DFT results

1. bare TiN(100) against amorphous SiO2 terminated by 4.1 OH per nm², initial uptake of bis(ethylbenzene)molybdenum after the inhibitor pyridine (100 Pa; a full layer wherever it stays), P_prec = 10 Pa: transition-state theory on rev-vdW-DF2//r2SCAN+rVV10 (no better than guessing on published processes) (remark: this method missed its lab check on sticking probabilities; first steps on ideal surfaces, not a film's selectivity; one patch of a glass that a learned potential made; the limits are for a further step that takes 1 s or no time; the slab has a lower form; this approach missed its lab check on selectivity; uptake on SiO2 is rough; uptake on TiN(100) is rough) lower-bound log₁₀ uptake-rate ratio, TiN(100)/SiO2, at 150 °C -23.0, lower-bound log₁₀ uptake-rate ratio, TiN(100)/SiO2, at 250 °C -18.6, lower-bound log₁₀ uptake-rate ratio, TiN(100)/SiO2, at 350 °C -15.6, log10 of the TiN(100)/SiO2 uptake rate ratio, upper limit, at 150 °C -20.7, log10 of the TiN(100)/SiO2 uptake rate ratio, upper limit, at 250 °C -14.1, log10 of the TiN(100)/SiO2 uptake rate ratio, upper limit, at 350 °C -9.6